Simulation summary

| Compound | Symmetry | System | Method | Remark | Formation energy [eV] |
|---|---|---|---|---|---|
| Ca4La2As3O2 | I4/mmm | neutral O_{i} defect, 44-atom cell, from the pure elements | r2SCAN | - | -5.3 |
| MgHfPtZn | F-43m | neutral N_{i} defect, 32-atom cell, from the pure elements | PBEsol | - | -0.6 |
| Nb3Fe7CoAl | P3m1 | neutral Co_{Fe} defect (next to 6 Fe), 36-atom cell, from the pure elements | PBEsol | not the ground state | 0.0 |
| AuSb2F12 | P-1 | neutral V_{F} defect (site 2 of 6), 30-atom cell, from the pure elements | SevenNet-0 (machine-learned potential) | doubtful: it includes the strain energy of another functional's geometry | 2.2 |
| MgNbRuIr | F-43m | neutral Mg-on-Nb antisite, 32-atom cell, from the pure elements | PET-OMAD-S (machine-learned potential) | - | 0.6 |
| K2SiAs2 | Ibam | neutral Ne_{i} defect, 30-atom cell, from the pure elements | LDA | doubtful: it includes the strain energy of another functional's geometry | 0.3 |
| ScIn7N8 | C2/m | neutral Li_{i} defect, 32-atom cell, from the pure elements | r²SCAN+D3(BJ)-ATM | - | 2.7 |
| SrMg8Zn4 | C2/m | neutral Mg_{Zn} defect, 26-atom cell, from the pure elements | HSE06 | doubtful: it includes the strain energy of another functional's geometry | 0.4 |